- MgAl2O4 (magnesium aluminate) (Cmcm, No. 63): r²SCAN heat of formation -3.16 eV/atom; vs observed: MgAl2O4 (Fd-3m): formation enthalpy = -2306.2 kJ/mol, or -3.4146 eV/atom (298 K)
- CaBi2O6 (I4/m, No. 87): r²SCAN B0 71 GPa
- CuSn2As3 (I-4m2, No. 119): r2SCAN+rVV10 magnetic moment 0.00 μ_B/atom
- LiInSe2 (lithium indium diselenide) (I41/amd, No. 141): HSE06 calculated smallest direct gap 1.72 eV, calculated band gap with SOC 1.05 eV; vs observed: LiInSe2 (Pna21): band gap = 2.85 eV, band gap = 2.83 eV (298 K)
- RbKCu2Te2 (Cm, No. 8): HSE06 with spin-orbit coupling ΔEg (smallest vertical gap minus band gap, HSE06 with SOC) 0.10 eV, SOC-induced band gap narrowing (HSE06) 0.01 eV
- MnFe2Ge3 (Cmmm, No. 65): r²SCAN maximum local moment m_max 2.52 Bohr magnetons, magnetisation μ0M 0.00 T, abs((N_↑ − N_↓)/(N_↑ + N_↓)) at EF 0.00 %, energy advantage of parallel spin alignment over the best alternative arrangement -8 meV per magnetic atom
- Na5CuHf3Te3O18 (P-1, No. 2): r²SCAN heat of formation -2.12 eV/atom
- Ag2ZrSiO5 (Pnma, No. 62): HSEsol heat of formation -2.21 eV/atom
- Ca9(HTe)(OH)17 (R3m, No. 160): HSE06 calculated bandgap 4.40 eV
- AlSiCN (P3m1, No. 156): HSE06 calculated bandgap 4.09 eV
- LaCo3Ga4 (P4/mmm, No. 123): r²SCAN magnetic moment 0.00 μ_B/atom
- VO(AsO4) (vanadyl arsenate) (P4/n, No. 85): r2SCAN+D4 density ρ 4.20 g/cm³, decomposition energy ΔEd (compound minus competing phases) -20 meV atom⁻¹